Relaxed structures from a DFT study of As on N's site at the perfect screw dislocation in BN (F-43m)

They can include metastable forms and reference structures, such as a clean host or a free molecule. Learned potentials proposed many of the starting structures, and made any amorphous part.

The host after the guest has left (288 B and 288 N atoms), relaxed in r2SCAN:
576
Lattice="13.5706 -12.5353 1.2763 13.1723 12.5353 -1.2763 0 0 10.2107" pbc="T T T"
N 7.885 5.992 -0.604
B 9.376 6.499 -0.477
N 9.376 8.048 -0.454
N 10.878 3.885 -0.352
N 16.784 6.027 -0.357
B 18.265 6.553 -0.433
N 15.317 3.929 -0.273
B 12.353 4.419 -0.31
B 16.786 4.468 -0.328
N 12.346 5.983 -0.334
B 13.82 6.519 -0.31
N 13.814 8.082 -0.284
B 10.853 8.577 -0.339
B 15.283 8.62 -0.278
N 10.849 10.133 -0.252
N 13.874 1.822 -0.155
B 15.328 2.365 -0.191
N 15.265 10.186 -0.199
B 12.303 10.677 -0.17
N 12.475 -0.292 0.031
N 16.868 -0.237 0.023
B 9.506 0.192 0.01
B 25.089 0.223 0.01
B 2.74 0.282 0.023
B 13.915 0.253 -0.017
B 16.922 -1.809 0.193
N 8.152 -0.388 0.245
B 7.048 0.385 0.244
N 2.707 1.849 0.168
N 11.048 -2.402 0.252
B 4.158 2.396 0.251
N 4.16 3.951 0.34
B 19.948 -3.902 0.511
N 19.944 -2.339 0.463
B 8.085 -1.861 0.48
N 7.13 1.862 0.507
B 22.021 2.33 0.483
N 22.012 3.892 0.512
B 5.638 4.474 0.458
B 7.131 6.533 0.604
B 6.576 -3.902 0.765
N 6.573 -2.339 0.813
B 21.456 -1.861 0.796
N 20.501 1.863 0.77
B 8.649 2.33 0.793
N 8.64 3.892 0.764
B 19.009 4.474 0.818
N 10.122 5.97 0.845
N 19.013 6.025 0.795
N 5.088 -4.422 0.864
N 17.531 3.951 0.936
B 10.129 4.41 0.866
B 11.601 6.499 0.921
B 16.039 6.543 0.942
N 11.598 8.058 0.949
N 21.524 -0.387 1.031
B 20.42 0.385 1.032
B 17.529 2.396 1.025
N 13.102 3.904 0.999
B 14.571 4.443 0.993
N 14.565 6.006 0.966
N 16.033 8.106 0.965
B 13.067 8.597 1.003
B 3.551 -1.809 1.083
N 11.661 1.796 1.08
N 16.078 1.85 1.109
B 13.119 2.338 1.08
N 13.054 10.16 1.083
B 14.509 10.703 1.12
N 25.847 -0.292 1.245
N 10.291 -0.321 1.343
N 14.67 -0.264 1.3
N 3.497 -0.237 1.253
N 19.068 -0.208 1.296
B 11.717 0.223 1.266
B 22.878 0.192 1.266
B 0.544 0.253 1.293
B 4.922 0.321 1.333
B 16.111 0.282 1.253
B 14.708 -1.832 1.432
N 11.86 -10.739 1.473
B 13.318 -10.198 1.473
B 13.266 -3.939 1.549
N 13.253 -2.375 1.469
N 17.689 -2.329 1.549
B 10.299 -1.881 1.526
N 4.906 1.877 1.525
N 13.301 -8.631 1.554
B 14.77 -8.092 1.559
N 14.764 -6.529 1.586
B 11.801 -6.036 1.632
B 16.238 -5.993 1.611
N 11.797 -4.477 1.604
N 16.232 -4.429 1.588
B 17.708 -3.899 1.629
B 19.158 -1.797 1.58
N 22.799 1.777 1.601
B 10.328 -8.125 1.687
N 10.321 -6.565 1.707
N 8.838 -2.421 1.701
B 6.366 2.408 1.708
N 19.212 -6.51 1.757
B 8.83 -3.953 1.773
N 6.388 3.944 1.783
B 7.33 -6.002 1.949
N 20.702 -4.447 1.873
B 21.256 4.438 1.876
N 7.885 5.992 1.949
N 7.331 -4.447 1.956
N 19.759 3.944 2.046
B 7.885 4.438 1.952
B 22.201 -3.953 2.056
N 22.209 -2.421 2.128
B 19.737 2.408 2.121
B 9.376 6.499 2.075
B 18.265 6.553 2.12
N 9.376 8.048 2.099
B 4.337 -3.899 2.2
B 5.787 -1.797 2.249
N 9.428 1.777 2.228
N 10.878 3.885 2.2
B 12.353 4.419 2.243
B 16.786 4.468 2.225
N 12.346 5.983 2.219
N 16.784 6.027 2.196
B 13.82 6.519 2.243
B 10.853 8.577 2.214
N 4.318 -2.329 2.28
B 23.67 -1.881 2.303
N 18.277 1.877 2.304
B 10.895 2.315 2.281
N 15.317 3.929 2.28
N 13.814 8.082 2.268
B 15.283 8.62 2.275
N 10.849 10.133 2.3
N 13.874 1.822 2.398
B 15.328 2.365 2.362
N 15.265 10.186 2.353
B 12.303 10.677 2.383
N 1.299 -0.264 2.529
N 23.662 -0.321 2.486
N 5.697 -0.208 2.533
B 13.915 0.253 2.536
B 18.293 0.321 2.496
N 12.475 -0.292 2.584
N 16.868 -0.237 2.576
B 9.506 0.192 2.563
B 25.089 0.223 2.563
B 2.74 0.282 2.576
N 14.073 -10.713 2.708
B 15.528 -10.17 2.743
B 12.503 -1.858 2.722
B 16.922 -1.809 2.746
N 2.707 1.849 2.72
B 11.095 -10.22 2.825
N 15.516 -8.606 2.826
N 14.013 -4.453 2.837
B 15.482 -3.915 2.831
N 11.048 -2.402 2.805
N 15.464 -2.349 2.752
N 8.152 -0.388 2.797
B 7.048 0.385 2.796
B 4.158 2.396 2.804
N 11.077 -8.65 2.905
B 12.552 -8.116 2.862
B 16.985 -8.067 2.88
N 12.546 -6.553 2.887
N 16.983 -6.509 2.91
B 14.019 -6.016 2.862
B 11.052 -3.958 2.891
N 4.16 3.951 2.893
B 9.575 -6.036 3.03
B 18.464 -5.983 2.985
N 9.575 -4.487 3.006
N 18.46 -4.422 2.965
N 19.944 -2.339 3.015
B 8.085 -1.861 3.033
B 22.021 2.33 3.036
B 5.638 4.474 3.011
B 19.948 -3.902 3.064
N 7.13 1.862 3.059
N 22.012 3.892 3.065
N 8.084 -6.543 3.156
B 7.131 6.533 3.157
B 6.576 -3.902 3.317
B 21.456 -1.861 3.349
N 20.501 1.863 3.322
B 8.649 2.33 3.345
N 8.64 3.892 3.317
N 19.013 6.025 3.348
N 5.088 -4.422 3.417
N 6.573 -2.339 3.366
B 10.129 4.41 3.418
B 19.009 4.474 3.371
N 10.122 5.97 3.398
N 17.531 3.951 3.489
B 14.571 4.443 3.546
N 14.565 6.006 3.519
B 11.601 6.499 3.473
B 16.039 6.543 3.494
N 11.598 8.058 3.501
N 16.033 8.106 3.517
B 3.551 -1.809 3.636
N 21.524 -0.388 3.584
B 20.42 0.385 3.585
N 11.661 1.796 3.632
B 13.119 2.338 3.632
B 17.529 2.396 3.578
N 13.102 3.904 3.551
B 13.067 8.597 3.556
N 13.054 10.16 3.636
N 16.078 1.85 3.661
B 14.509 10.703 3.673
N 25.847 -0.292 3.798
N 3.497 -0.237 3.806
N 19.068 -0.208 3.849
B 11.717 0.223 3.818
B 22.878 0.192 3.819
B 0.544 0.253 3.845
B 16.111 0.282 3.805
N 10.291 -0.321 3.895
N 14.67 -0.264 3.853
B 4.922 0.321 3.885
N 11.86 -10.739 4.025
B 13.318 -10.198 4.025
N 13.253 -2.375 4.022
B 14.708 -1.832 3.985
N 13.301 -8.631 4.107
B 14.77 -8.092 4.112
N 14.764 -6.529 4.139
N 16.232 -4.429 4.14
B 13.266 -3.939 4.102
N 17.689 -2.329 4.102
B 10.299 -1.881 4.078
B 19.159 -1.797 4.133
N 4.906 1.877 4.078
B 10.328 -8.125 4.24
B 11.801 -6.036 4.184
B 16.238 -5.993 4.163
N 11.797 -4.477 4.157
B 17.708 -3.899 4.182
N 22.799 1.777 4.154
N 10.321 -6.565 4.26
N 19.212 -6.51 4.31
B 8.83 -3.953 4.325
N 8.838 -2.421 4.254
B 6.366 2.408 4.261
N 6.388 3.944 4.335
N 20.702 -4.447 4.425
B 21.256 4.438 4.429
B 7.33 -6.002 4.501
N 7.331 -4.447 4.509
B 7.885 4.438 4.505
N 7.885 5.992 4.501
B 22.201 -3.953 4.609
N 19.759 3.944 4.599
B 9.376 6.499 4.628
N 22.209 -2.421 4.68
B 19.737 2.409 4.673
N 16.784 6.027 4.748
B 18.265 6.553 4.672
N 9.376 8.048 4.652
B 4.337 -3.899 4.752
N 4.318 -2.329 4.833
B 5.787 -1.797 4.802
N 9.428 1.777 4.781
B 10.895 2.315 4.833
N 10.878 3.885 4.753
N 15.317 3.929 4.832
B 12.353 4.419 4.795
B 16.786 4.468 4.778
N 12.346 5.983 4.771
B 13.82 6.519 4.796
N 13.814 8.082 4.821
B 10.853 8.577 4.766
B 15.283 8.62 4.827
B 23.671 -1.881 4.856
N 18.277 1.877 4.857
B 15.328 2.365 4.915
N 10.849 10.133 4.853
N 15.265 10.186 4.906
B 12.303 10.677 4.936
N 23.662 -0.321 5.039
B 18.293 0.321 5.049
N 13.874 1.822 4.95
N 1.299 -0.264 5.081
N 12.475 -0.292 5.137
N 5.697 -0.208 5.086
N 16.868 -0.237 5.129
B 9.506 0.192 5.115
B 25.088 0.223 5.116
B 2.74 0.282 5.129
B 13.915 0.253 5.089
N 14.073 -10.713 5.26
B 15.528 -10.17 5.296
N 15.464 -2.349 5.305
B 12.503 -1.858 5.275
B 16.922 -1.809 5.298
B 7.048 0.385 5.349
N 2.707 1.849 5.273
B 11.094 -10.22 5.377
N 15.516 -8.606 5.378
B 12.552 -8.116 5.415
B 16.985 -8.067 5.433
N 12.546 -6.553 5.439
B 14.019 -6.016 5.415
N 14.013 -4.453 5.389
B 11.052 -3.958 5.444
B 15.482 -3.915 5.383
N 11.048 -2.402 5.358
N 8.152 -0.388 5.35
B 4.158 2.396 5.356
N 4.16 3.951 5.446
N 11.077 -8.65 5.458
N 16.983 -6.509 5.462
B 18.464 -5.983 5.538
N 18.46 -4.422 5.518
B 9.575 -6.036 5.582
N 9.575 -4.487 5.559
B 19.947 -3.902 5.617
N 19.944 -2.339 5.568
B 8.085 -1.861 5.585
N 7.13 1.862 5.612
B 22.021 2.33 5.589
N 22.012 3.892 5.617
B 5.638 4.474 5.563
N 8.084 -6.543 5.709
B 7.131 6.533 5.709
B 6.576 -3.902 5.87
N 6.573 -2.339 5.919
B 21.456 -1.861 5.902
N 20.501 1.863 5.875
B 8.649 2.33 5.898
N 8.64 3.892 5.869
B 19.009 4.474 5.924
N 19.013 6.025 5.901
N 5.088 -4.422 5.969
N 17.531 3.951 6.042
B 10.129 4.41 5.971
N 10.122 5.97 5.951
B 11.601 6.499 6.026
B 16.039 6.543 6.047
N 21.524 -0.388 6.137
B 20.42 0.385 6.138
B 17.529 2.396 6.131
N 13.102 3.904 6.104
B 14.571 4.443 6.098
N 14.565 6.006 6.071
N 11.598 8.058 6.054
N 16.033 8.106 6.07
B 13.067 8.597 6.109
B 3.551 -1.809 6.189
N 11.661 1.796 6.185
N 16.078 1.85 6.214
B 13.119 2.338 6.185
N 13.054 10.16 6.189
B 14.509 10.703 6.226
N 10.291 -0.321 6.448
N 14.67 -0.264 6.405
N 25.847 -0.292 6.35
N 3.497 -0.237 6.358
N 19.068 -0.208 6.401
B 11.717 0.223 6.371
B 22.878 0.192 6.372
B 0.544 0.253 6.398
B 4.922 0.321 6.438
B 16.111 0.282 6.358
B 14.708 -1.832 6.537
N 11.86 -10.739 6.578
B 13.318 -10.198 6.578
N 13.253 -2.375 6.575
B 10.299 -1.881 6.631
N 4.906 1.877 6.63
N 13.301 -8.631 6.659
B 14.77 -8.092 6.665
N 14.764 -6.529 6.692
B 11.801 -6.036 6.737
B 16.238 -5.993 6.716
N 11.797 -4.477 6.709
N 16.232 -4.429 6.693
B 13.266 -3.939 6.655
B 17.708 -3.899 6.734
N 17.689 -2.329 6.654
B 19.158 -1.797 6.685
N 22.799 1.777 6.706
B 10.328 -8.125 6.792
N 10.321 -6.565 6.813
N 8.838 -2.421 6.807
B 6.366 2.408 6.813
N 19.212 -6.51 6.863
B 8.83 -3.953 6.878
N 6.388 3.944 6.888
N 20.703 -4.447 6.978
B 21.256 4.438 6.982
B 7.33 -6.002 7.054
N 7.331 -4.447 7.062
B 7.885 4.438 7.058
N 7.885 5.992 7.054
B 22.201 -3.953 7.161
N 22.209 -2.421 7.233
B 19.737 2.408 7.226
N 19.759 3.944 7.152
B 9.376 6.499 7.181
B 18.265 6.553 7.225
N 9.376 8.048 7.204
B 4.337 -3.899 7.305
N 9.428 1.777 7.333
N 10.878 3.885 7.306
B 12.353 4.419 7.348
B 16.786 4.468 7.33
N 12.346 5.983 7.324
N 16.784 6.027 7.301
B 13.82 6.519 7.348
B 10.853 8.577 7.319
N 4.318 -2.329 7.385
B 23.67 -1.881 7.409
B 5.787 -1.797 7.354
N 18.277 1.877 7.409
B 10.895 2.315 7.386
N 15.317 3.929 7.385
N 13.814 8.082 7.374
B 15.283 8.62 7.38
N 10.849 10.133 7.406
N 13.874 1.822 7.503
B 15.328 2.365 7.468
N 15.265 10.186 7.459
B 12.303 10.677 7.488
N 1.299 -0.264 7.634
N 23.662 -0.321 7.592
N 5.697 -0.208 7.638
B 13.915 0.253 7.642
B 18.293 0.321 7.601
N 12.475 -0.292 7.689
N 16.868 -0.237 7.681
B 9.506 0.192 7.668
B 25.089 0.223 7.668
B 2.74 0.282 7.681
N 14.073 -10.713 7.813
B 15.528 -10.17 7.848
B 12.503 -1.858 7.828
N 2.707 1.849 7.826
B 11.094 -10.22 7.93
N 15.516 -8.606 7.931
N 14.013 -4.453 7.942
B 15.482 -3.915 7.936
N 11.048 -2.402 7.91
N 15.464 -2.349 7.857
B 16.922 -1.809 7.851
N 8.152 -0.388 7.903
B 7.048 0.385 7.902
B 4.158 2.396 7.909
N 11.077 -8.65 8.01
B 12.552 -8.116 7.968
B 16.985 -8.067 7.986
N 12.546 -6.553 7.992
N 16.983 -6.509 8.015
B 14.019 -6.016 7.968
B 11.052 -3.958 7.997
N 4.16 3.951 7.998
B 9.575 -6.036 8.135
B 18.464 -5.983 8.091
N 9.575 -4.487 8.112
N 18.46 -4.422 8.07
N 19.945 -2.339 8.121
B 8.085 -1.861 8.138
B 22.021 2.33 8.142
B 5.638 4.474 8.116
B 19.948 -3.902 8.17
N 7.13 1.862 8.165
N 22.012 3.892 8.17
N 8.084 -6.543 8.262
B 7.131 6.533 8.262
B 6.576 -3.902 8.423
N 20.501 1.862 8.428
N 8.64 3.892 8.422
N 5.088 -4.422 8.522
N 6.573 -2.339 8.471
B 21.456 -1.861 8.454
B 8.649 2.33 8.451
B 10.129 4.41 8.524
B 19.009 4.474 8.476
N 10.122 5.97 8.503
N 19.013 6.025 8.453
N 17.531 3.951 8.594
N 14.565 6.006 8.624
B 11.601 6.499 8.579
B 16.039 6.543 8.6
N 11.598 8.058 8.607
N 16.033 8.106 8.623
B 3.551 -1.809 8.741
N 21.524 -0.388 8.689
B 20.42 0.385 8.691
N 11.661 1.796 8.738
B 13.119 2.338 8.738
B 17.529 2.396 8.683
N 13.102 3.904 8.657
B 14.571 4.443 8.651
B 13.067 8.597 8.661
N 13.054 10.16 8.741
N 16.078 1.85 8.767
B 14.509 10.703 8.778
N 25.847 -0.292 8.903
N 3.497 -0.237 8.911
B 11.717 0.223 8.924
B 22.878 0.192 8.924
B 16.111 0.282 8.911
N 10.291 -0.321 9.001
N 14.67 -0.264 8.958
N 19.068 -0.208 8.954
B 0.544 0.253 8.951
B 4.922 0.321 8.991
N 11.86 -10.739 9.131
B 13.318 -10.198 9.131
N 13.253 -2.375 9.127
B 14.708 -1.832 9.09
N 13.301 -8.631 9.212
B 14.77 -8.092 9.217
N 14.764 -6.529 9.244
N 16.232 -4.429 9.246
B 13.266 -3.939 9.207
N 17.689 -2.329 9.207
B 10.299 -1.881 9.183
B 19.159 -1.797 9.238
N 4.906 1.877 9.183
B 10.328 -8.125 9.345
B 11.801 -6.036 9.29
B 16.238 -5.993 9.269
N 11.797 -4.477 9.262
B 17.708 -3.899 9.287
N 22.799 1.777 9.259
N 10.321 -6.565 9.365
N 19.212 -6.51 9.415
B 8.83 -3.953 9.431
N 8.838 -2.421 9.359
B 6.366 2.408 9.366
N 6.388 3.944 9.441
N 20.703 -4.447 9.531
B 21.256 4.438 9.534
B 7.33 -6.002 9.607
N 7.331 -4.447 9.614
B 7.885 4.438 9.61
B 22.201 -3.953 9.714
N 19.759 3.944 9.704
N 22.209 -2.421 9.786
B 19.737 2.408 9.779
B 4.337 -3.899 9.858
N 4.318 -2.329 9.938
B 5.787 -1.797 9.907
N 9.428 1.777 9.886
B 10.895 2.315 9.939
B 23.671 -1.881 9.961
N 18.277 1.877 9.962
N 23.662 -0.321 10.144
N 1.299 -0.264 10.187
N 5.697 -0.208 10.191
B 18.293 0.321 10.154
N 14.073 -10.713 10.366
B 15.528 -10.17 10.401
N 15.464 -2.349 10.41
B 12.503 -1.858 10.38
B 11.094 -10.22 10.483
N 15.516 -8.606 10.484
B 12.552 -8.116 10.521
B 16.985 -8.067 10.538
N 12.546 -6.553 10.545
B 14.019 -6.016 10.52
N 14.013 -4.453 10.495
B 11.052 -3.958 10.549
B 15.482 -3.915 10.489
N 11.077 -8.65 10.563
N 16.983 -6.509 10.568
B 18.464 -5.983 10.643
N 18.46 -4.422 10.623
B 9.575 -6.036 10.688
N 9.575 -4.487 10.664
N 8.084 -6.543 10.814
